{"compound": "bare Mo(110)", "system": "band of the wag of H bonded to Mo and Si (one mode per cell) at the reacting site after the step SiH4 → SiH3* + H*, 1.1 nm² cell", "method": "rev-vdW-DF2", "remark": "not checked against measurements; the product may have lower forms", "I_IR per cell (E ⊥ surface) [km/mol]": 0.0}
{"compound": "bixbyite scandium(III) oxide", "system": "vacancy–aluminum defect pair (VSc–AlSc), most stable geometry for each charge state", "method": "r2SCAN", "remark": "the pair may not be bound; not checked against measurements", "relaxation volume in charge state -3 with the Fermi level at the valence band maximum [Å³]": 1.8, "V_rel (q = -3, E_F = CBM) [Å³]": -2.2, "biaxial strain coefficient of the defect formation energy ((001) plane, tensile positive), lowest value over all orientations, charge state -3, Fermi energy at the valence-band edge [meV/%]": -31, "max. slope of formation energy vs. (001) biaxial tensile strain across orientational variants of the defect, q = -3, E_F = VBM [meV/%]": -17, "strain derivative of the defect formation energy for uniaxial stress along [110] (tensile strain positive), charge state -3, E_F at the VBM, minimum over defect orientations [meV/%]": -60, "strain coefficient of the formation energy (tension positive) for uniaxial loading along [110] with free lateral relaxation, most positive over orientations, charge -3, Fermi level at E_V [meV/%]": 37}
{"compound": "amorphous 3:1:1 indium-gallium-zinc oxide", "system": "O atom (bonded to 3 In and 1 Ga; 2.65 Å from the defect) at an O vacancy with one H 2.2 Å away (charge -1; as H on metal; the missing O was bonded to 4 In; the metals nearest to the vacant site are In at 1.8 Å, In at 2.0 Å, In at 2.4 Å, In at 2.6 Å and In at 3.7 Å)", "method": "LAK on r2SCAN geometries", "remark": "such values missed their lab check; a learned potential made the glass; it may ionize in a larger cell; metals trap two of the electrons, and in HSE06 such forms are almost never as stable as charge +1; the sign means little, as η is near 1", "C_Q (e²qQ/h) of ¹⁷O [MHz]": 2.36}
{"compound": "Zn-for-Al substitution at a threefold Al bonded to three N, close to the interface between Si3N4 and the polar faces of Al0.25Ga0.75N", "system": "interface 1: metal-face Al0.25Ga0.75N(0001)/Si3N4, 0.7 Å into Al0.25Ga0.75N", "method": "HSE06", "remark": "one site in one model", "total spin magnetic moment (q = 0) [Bohr magnetons]": 0.00, "nearest-neighbour distance of the Zn atom (Zn–N), q = 0 [Å]": 1.964, "IAO partial charge on Zn (charge state 0) [e]": 1.44}
{"compound": "InMe3 adsorbed on GaN(10-10), with one F on each top Ga and one H on each top N", "system": "molecular adsorption, coverage 1.01 nm⁻²", "method": "HSE06-D3//r2SCAN+rVV10", "remark": "not checked against measurements; at best metastable, as a reacted form is lower in r2SCAN+rVV10", "adsorption energy, defined as E(adsorbate/surface) − E(surface) − E(free adsorbate) [eV]": -0.93}
{"compound": "single Mo adatom at an A step (with a square microfacet) of Pd(111)", "method": "r2SCAN+rVV10", "remark": "the adatom is metastable, as it's lower once it enters or rearranges the surface; functionals disagree on its spin; the slab's magnetism may be an artefact", "total-energy difference, adatom at the base of the step minus adatom on the terrace [eV]": -1.527}
{"compound": "SiH2I2* → SiHI2* + H* on Co/Si-terminated CoSi(100) with 0.6 iPr-dad per nm²", "system": "1.56 nm² cell, iPr-dad: 1,4-diisopropyl-1,4-diazabutadiene", "method": "harmonic transition-state theory on rev-vdW-DF2", "remark": "this method missed its lab check on clean surfaces' barriers; an adsorbed state may be short-lived; it may split as it lands", "log10(k_1/s⁻¹), forward step, T = 200 °C": 11.1, "log10(k_1/s⁻¹), forward step, T = 300 °C": 11.5, "log10(k_1/s⁻¹), forward step, T = 400 °C": 11.8}
{"compound": "GaSb (gallium(III) antimonide)", "space_group": "F-43m, cubic", "system": "substitutional Si on the Sb site at the Ga-core 90° Shockley partial, Burgers vector 1/6⟨112⟩, line along ⟨110⟩, glide plane (111), core structure: glide set, with the double-period reconstruction, one defect per 17.3 Å of line", "method": "HSE06 on r2SCAN geometries", "remark": "the same calculation in r2SCAN missed its lab check in Si; only the best place tried, as it's hardly bound or is repelled; includes the potential of a charged line, which depends on the cell; an electronic state is unsure", "dislocation binding energy of the defect with charge -1, positive if attractive [eV]": -0.24}
{"compound": "zinc-blende AlAs", "space_group": "F-43m", "system": "C on As's site next to a vacancy of As, charge +2, Cs symmetry, local vibrational mode: the 4th highest of 8, mostly of atoms other than the defect's C", "method": "r2SCAN", "remark": "the structure may be metastable in r2SCAN; may lie within the host's longitudinal optical band", "mode kinetic energy fraction on Al at 1.95 Å from the defect's C": 0.22, "mode kinetic energy fraction on Al at 2.04 Å from the defect's C": 0.19, "mode kinetic energy fraction on Al at 2.03 Å from the defect C atom (higher value of 2 such neighbors)": 0.18, "mode kinetic energy fraction on Al at 2.03 Å from the defect C atom (lower value of 2 such neighbors)": 0.18}
{"compound": "hydroxylated wurtzite ZnO(0001), with 5.6 bridging OH per nm²", "system": "Cl atom (bonded to Hf) of intact adsorbed HfCl4, coverage 0.92 per nm²", "method": "r2SCAN on r2SCAN+rVV10 geometries", "remark": "the slab has an unscreened polarization field; a bond of the surface opens", "ground-state partial charge on Cl from Bader analysis [e]": -0.62, "Cl Bader charge (core-hole state, incl. hole charge) [e]": 0.11, "adsorbate Bader electron gain in the core-hole state (overstates charge transfer)": 0.22}
{"compound": "the gas-phase protolysis SiHI(CH3)2 + HI → SiHI2CH3 + CH4", "method": "CCSD(T)//ωB97X-D3(BJ)", "remark": "the same calculation in ωB97M-V missed its lab check on activation energies; its basis overbinds saddles with such heavy atoms, so the barrier is probably too low", "singlet TS enthalpy relative to isolated reactants (T = 298 K) [kJ mol⁻¹]": 161.3}
{"compound": "amorphous In-Ga-Zn oxide (In:Ga:Zn = 4:1:1)", "system": "O atom (bonded to 4 In and 1 Zn at 2.08 to 2.53 Å), defect-free, quenched sample 5", "method": "r2SCAN", "remark": "such values missed their lab check; a learned potential made the glass", "C_Q (e²qQ/h) of ¹⁷O [MHz]": -0.96, "quadrupolar asymmetry": 0.49}